* F11NaTiZr2 in C2/m, monoclinic: r2SCAN+U K/μ 2.61, longitudinal wave speed cL 5.44 km s⁻¹, speed of sound (transverse waves) 2.74 km s⁻¹, average elastic wave velocity vm 3.07 km s⁻¹, θD 373 K, minimum lattice thermal conductivity κ_min 1.0 W/(m K)
* AlCa2Pt4Sn3 in P-4m2, tetragonal: r²SCAN Fermi-level DOS including spin-orbit effects 0.49 per eV per atom
* CsCuF6Sc in Imma, orthorhombic: HSE highest Cu on-site moment magnitude within atom-centered spheres 0.83 Bohr magnetons
* SrTeO3 in P21/c: r²SCAN me* (DOS) 2.2 m₀, electron effective density of states (Nc) at 300 K 8e+19 per cm³, ΔE to next CB 0.18 eV, effective hole mass 5.1 m₀, density of states effective mass of holes 9.1 m₀, hole effective density of states (Nv) at 300 K 6.9e+20 per cm³
* InMgY2 in Fm-3m, cubic: r²SCAN formation enthalpy -0.42 eV atom⁻¹
* La2Nd2O4Se3 in Amm2, orthorhombic: r²SCAN ΔE(VB1–VB2) 0.01 eV
* O6SbSr3 in R-3, rhombohedral: r²SCAN density of states at the Fermi level 0.71 per eV per atom
* Cu2Sn in Fd-3m, 119Sn Mössbauer spectrum: r²SCAN δIS (Sn, rel. to CaSnO3 or SnO2) 2.37 mm/s, QS(Sn) 0.00 mm/s
* In8MgNi6 in R-3, rhombohedral: r²SCAN CIE 1976 lightness 76, a* 0.00, colour coordinate b* 1, colour coordinate C* (CIELAB) 1
* FeBO3 in Pnma: r2SCAN+U K/μ 2.04, longitudinal wave speed cL 8.64 km s⁻¹, speed of sound (transverse waves) 4.70 km s⁻¹, average elastic wave velocity vm 5.25 km s⁻¹, θD 743 K, minimum lattice thermal conductivity κ_min 2.3 W/(m K) [observed: FeBO3 (R-3c): Debye temperature 830.2 K (single crystal, 298 K, from elastic constants, Hill average from single-crystal elastic constants, Brillouin scattering); FeBO3 (trigonal, R-3c): longitudinal speed of sound 9.385 km/s (298 K, Hill average from measured single-crystal stiffnesses, Brillouin scattering), transverse speed of sound 5.186 km/s (298 K, Hill average from measured single-crystal stiffnesses, Brillouin scattering)]
* Au3Cu3Zn8 in P-1, triclinic: r²SCAN distance between the nearest copper and zinc atoms 2.41 Å, shortest Zn–Zn bond length 2.45 Å, distance between the nearest gold and zinc atoms 2.56 Å, distance between the nearest copper and gold atoms 2.61 Å
* CaCr2S4 in Imma, orthorhombic: r²SCAN elastic modulus c44 36.6 GPa, elastic modulus c55 37.8 GPa, elastic modulus c66 62.0 GPa
* CdKSe2Tl in C2/m, monoclinic: r2SCAN+rVV10 effective electron mass in the c direction 0.38 m₀, electron effective mass me* along the b direction 0.42 m₀, electron effective mass m* parallel to the reciprocal axis a* 25 m₀
* NbO6Sr2Ti in C2/m, monoclinic: r2SCAN+U local magnetic moment on Ti 0.19 Bohr magnetons, local magnetic moment on Nb 0.11 Bohr magnetons
* Bi2Cs3Tl in Ibam, orthorhombic: r2SCAN+rVV10 shear elastic modulus 5.4 GPa, modulus of elasticity in tension 14.0 GPa, lateral contraction ratio ν 0.28, density 5.76 g/cm3, bulk modulus under hydrostatic loading 10.1 GPa, AU 0.85
* LaMnO6SrTi in Pc, monoclinic: r2SCAN+U distance between the nearest manganese and oxygen atoms 1.89 Å, distance between the nearest titanium and oxygen atoms 1.94 Å, distance between the nearest lanthanum and oxygen atoms 2.46 Å, distance between the nearest strontium and oxygen atoms 2.51 Å
* CaZnGa2Al in I-4m2: r²SCAN ε1 at 633 nm 11, imaginary part of the dielectric constant at a wavelength of 633 nm 22
* AgTiF5 in C2/c: r²SCAN number of 4d electrons per silver atom in filled states 9.9, mean energy of the filled silver 4d states measured from the valence band edge -0.76 eV, number of 3d electrons per titanium atom in filled states 1.7, mean energy of the filled titanium 3d states measured from the valence band edge -5.56 eV, number of 2p electrons per fluorine atom in filled states 5.5, mean energy of the filled fluorine 2p states measured from the valence band edge -4.52 eV
* LaNiZn2 in R3m, rhombohedral: r²SCAN unscreened plasma frequency 4.32 eV, square root of the mean-square Fermi velocity 4.27 ×10⁵ m/s, ρ0 × λ 13.1 ×10⁻¹⁶ Ω m², smallest principal plasma frequency 2.80 eV, largest principal plasma frequency 4.90 eV, ρ × λ (best axis) 10.5 ×10⁻¹⁶ Ω m²
* alpha-scandium oxyhydroxide: r²SCAN ΔE(VB1–VB2) 0.13 eV
* IrLa8Pd2 in C2/m, monoclinic: r²SCAN saturation magnetization 0.044 T, spin polarization at EF 7 %
* HfRuSc4 in P4/mmm, tetragonal: r²SCAN shear elastic modulus 37.5 GPa, modulus of elasticity in tension 96.6 GPa, lateral contraction ratio ν 0.29, density 5.80 g/cm3, bulk modulus under hydrostatic loading 75.0 GPa, AU 0.86
* KMoO7P2 in P21/c, monoclinic: r2SCAN+U Néel point 5.3 K, magnetic transition temperature (MFA) 8.8 K, Curie–Weiss θ -3.7 K, spin-wave bandwidth 2.0 meV, maximum magnon velocity 0.70 km s⁻¹, lowest spin-wave speed c_min 0.18 km s⁻¹
* Li2ZrF6 in P-31m: r²SCAN mean atoms-in-molecules (AIM) basin volume for Li 2.9 Å³, mean atoms-in-molecules (AIM) basin volume for Zr 9.8 Å³, mean atoms-in-molecules (AIM) basin volume for F 13.8 Å³